Calculated properties

At the r2SCAN meta-GGA level, a Si dangling bond (backed by three Si, a model of the Pb1 centre) near the interface of Si4O5N2/Si(001) (1.0 Å into the Si from interface 2, total charge 0, reaction: Si-H → bare Si + H on a nearby anion) (remark: one path at one site in one model; the end is hardly a minimum; only H's modes are counted, with one too many at the saddle; the same calculation in HSE06 missed its lab check) shows a zero-point correction to the forward barrier (with hydrogen) of -0.032 eV, a zero-point correction to the forward barrier (with deuterium) of -0.023 eV, a zero-point correction to the reverse barrier (with hydrogen) of -0.067 eV, a zero-point correction to the reverse barrier (with deuterium) of -0.047 eV, a zero-point correction to the reaction energy (with hydrogen) of 0.035 eV and a zero-point correction to the reaction energy (with deuterium) of 0.025 eV. At the r2SCAN meta-GGA level, a near-interface Ge DB (three O back bonds) in nitrided GeO2 on Ge(001) (5.1 Å into the amorphous GeO2 from interface 1, total charge +1, reaction: Ge-H + H on an anion → bare Ge + H2) (remark: one path at one site in one model; a route with other bond changes is lower; a doubtful saddle; no saddle lies above both ends; more than one step, with one saddle converged; only H's modes are counted; not checked against measurements) shows a zero-point correction to the forward barrier (with hydrogen) of -0.172 eV, a zero-point correction to the forward barrier (with deuterium) of -0.121 eV, a zero-point correction to the reverse barrier (with hydrogen) of 0.000 eV, a zero-point correction to the reverse barrier (with deuterium) of 0.000 eV, a zero-point correction to the reaction energy (with hydrogen) of -0.172 eV and a zero-point correction to the reaction energy (with deuterium) of -0.121 eV. According to r2SCAN meta-GGA, an O vacancy near the interface of amorphous Al2O3 on bixbyite In2O3(001) (7.3 Å into the bixbyite In2O3 from interface 1, total charge +1, reaction: H in the O vacancy → the vacancy + H on a nearby anion) (remark: one path at one site in one model; only H's modes are counted; not checked against measurements) has a zero-point correction to the forward barrier (with hydrogen) of -0.040 eV, a zero-point correction to the forward barrier (with deuterium) of -0.028 eV, a zero-point correction to the reverse barrier (with hydrogen) of -0.190 eV, a zero-point correction to the reverse barrier (with deuterium) of -0.134 eV, a zero-point correction to the reaction energy (with hydrogen) of 0.150 eV and a zero-point correction to the reaction energy (with deuterium) of 0.106 eV. At the r2SCAN meta-GGA level, threefold-coordinated Si atom bonded to two Si and one O, close to the HfO2/Si(001) interface (0.6 Å into the Si from interface 2, the lower (001) face of Si against HfO2, total charge 0, reaction: Si• + NH3 → Si-NH2 + H) (remark: one path at one site in one model; the bonds that change differ from those named; the released atom ends up bonded, not free; only H's modes are counted; not checked against measurements) shows a zero-point correction to the forward barrier (with hydrogen) of -0.237 eV, a zero-point correction to the forward barrier (with deuterium) of -0.167 eV, a zero-point correction to the reverse barrier (with hydrogen) of -0.062 eV, a zero-point correction to the reverse barrier (with deuterium) of -0.044 eV, a zero-point correction to the reaction energy (with hydrogen) of -0.175 eV and a zero-point correction to the reaction energy (with deuterium) of -0.123 eV. At the r2SCAN meta-GGA level, an N dangling bond (backed by two Si) near the interface of Si3N4 on the polar faces of Al0.25Ga0.75N (2.7 Å into the amorphous Si3N4 from interface 1, the metal face, (0001), of Al0.25Ga0.75N against Si3N4, total charge 0, reaction: N• + H2 → N-H + H) (remark: one path at one site in one model; the released atom ends up bonded, not free; only H's modes are counted; not checked against measurements) shows a zero-point correction to the forward barrier (with hydrogen) of -0.010 eV, a zero-point correction to the forward barrier (with deuterium) of -0.007 eV, a zero-point correction to the reverse barrier (with hydrogen) of -0.099 eV, a zero-point correction to the reverse barrier (with deuterium) of -0.070 eV, a zero-point correction to the reaction energy (with hydrogen) of 0.089 eV and a zero-point correction to the reaction energy (with deuterium) of 0.063 eV. At the r2SCAN meta-GGA level, a Si dangling bond (backed by three Si) near the interface of Al2O3 on Si(001) (0.9 Å into the Si from interface 1, the upper (001) face of Si against Al2O3, total charge 0, reaction: Si-H → bare Si + H in a nearby bond) (remark: one path at one site in one model; the products have a lower arrangement; only H's modes are counted; the same calculation in HSE06 missed its lab check) shows a zero-point correction to the forward barrier (with hydrogen) of -0.072 eV, a zero-point correction to the forward barrier (with deuterium) of -0.051 eV, a zero-point correction to the reverse barrier (with hydrogen) of -0.073 eV, a zero-point correction to the reverse barrier (with deuterium) of -0.051 eV, a zero-point correction to the reaction energy (with hydrogen) of 0.000 eV and a zero-point correction to the reaction energy (with deuterium) of 0.000 eV. At the r2SCAN meta-GGA level, a Si dangling bond (backed by three O) near the interface of SiO2 on Si(001) (model 3) (3.6 Å into the amorphous SiO2 from interface 2, total charge 0, reaction: Si• + H2 → Si-H + H) (remark: one path at one site in one model; only H's modes are counted; the same calculation in HSE06 missed its lab check) shows a zero-point correction to the forward barrier (with hydrogen) of -0.118 eV, a zero-point correction to the forward barrier (with deuterium) of -0.083 eV, a zero-point correction to the reverse barrier (with hydrogen) of -0.062 eV, a zero-point correction to the reverse barrier (with deuterium) of -0.044 eV, a zero-point correction to the reaction energy (with hydrogen) of -0.057 eV and a zero-point correction to the reaction energy (with deuterium) of -0.040 eV. According to r2SCAN meta-GGA, an O vacancy near the interface of amorphous Al2O3 on ZnO(11-20) (0.5 Å into the ZnO from interface 1, total charge 0, reaction: the O vacancy + H2 → 2 H on its cations) (remark: one path at one site in one model; the H2 is bound to the site; only H's modes are counted; not checked against measurements) has a zero-point correction to the forward barrier (with hydrogen) of -0.123 eV, a zero-point correction to the forward barrier (with deuterium) of -0.087 eV, a zero-point correction to the reverse barrier (with hydrogen) of -0.071 eV, a zero-point correction to the reverse barrier (with deuterium) of -0.051 eV, a zero-point correction to the reaction energy (with hydrogen) of -0.051 eV and a zero-point correction to the reaction energy (with deuterium) of -0.036 eV. According to r2SCAN meta-GGA, a Si dangling-bond trap with three C back-bonds near the nitridated SiO2/4H-SiC interface on the polar faces (0.7 Å into the 4H-SiC from interface 1, the Si face, (0001), of 4H-SiC against nitrided SiO2, total charge 0, reaction: Si• + H2O → Si-OH + H) (remark: one path at one site in one model; the bonds that change differ from those named; only H's modes are counted; not checked against measurements) has a zero-point correction to the forward barrier (with hydrogen) of -0.228 eV, a zero-point correction to the forward barrier (with deuterium) of -0.161 eV, a zero-point correction to the reverse barrier (with hydrogen) of 0.023 eV, a zero-point correction to the reverse barrier (with deuterium) of 0.016 eV, a zero-point correction to the reaction energy (with hydrogen) of -0.251 eV and a zero-point correction to the reaction energy (with deuterium) of -0.177 eV. At the r2SCAN meta-GGA level, a gallium dangling bond back-bonded to three nitrogen atoms near the interface of Al2O3 with the (0001) surface of Al0.25Ga0.75N (0.9 Å into the Al0.25Ga0.75N from interface 1, the Ga face, (0001), of Al0.25Ga0.75N against Al2O3, total charge 0, reaction: Ga-H + H′2 → Ga-H′ + HH′) (remark: one path at one site in one model; only H's modes are counted; not checked against measurements) shows a zero-point correction to the forward barrier (with hydrogen) of -0.053 eV, a zero-point correction to the forward barrier (with deuterium) of -0.037 eV, a zero-point correction to the reverse barrier (with hydrogen) of -0.039 eV, a zero-point correction to the reverse barrier (with deuterium) of -0.027 eV, a zero-point correction to the reaction energy (with hydrogen) of -0.014 eV and a zero-point correction to the reaction energy (with deuterium) of -0.010 eV. At the r2SCAN meta-GGA level, a regular Si-O bond near the interface of amorphous SiO2 on amorphous InGaZnO4 (0.1 Å into the amorphous InGaZnO4 from interface 2, total charge 0, reaction: Si-O + HF → Si-F + H-O) (remark: one path at one site in one model; may include a change elsewhere in the stack; only H's modes are counted, with one too many at the saddle; not checked against measurements) shows a zero-point correction to the forward barrier (with hydrogen) of -0.001 eV, a zero-point correction to the forward barrier (with deuterium) of 0.000 eV, a zero-point correction to the reverse barrier (with hydrogen) of -0.027 eV, a zero-point correction to the reverse barrier (with deuterium) of -0.019 eV, a zero-point correction to the reaction energy (with hydrogen) of 0.027 eV and a zero-point correction to the reaction energy (with deuterium) of 0.019 eV. At the r2SCAN meta-GGA level, an N dangling bond (backed by two Si) near the interface of Si3N4 on the polar faces of GaN (5.2 Å into the amorphous Si3N4 from interface 1, the Ga face, (0001), of GaN against Si3N4, total charge 0, reaction: N• + H2 → N-H + H) (remark: one path at one site in one model; only H's modes are counted; not checked against measurements) shows a zero-point correction to the forward barrier (with hydrogen) of -0.120 eV, a zero-point correction to the forward barrier (with deuterium) of -0.085 eV, a zero-point correction to the reverse barrier (with hydrogen) of -0.086 eV, a zero-point correction to the reverse barrier (with deuterium) of -0.061 eV, a zero-point correction to the reaction energy (with hydrogen) of -0.034 eV and a zero-point correction to the reaction energy (with deuterium) of -0.024 eV.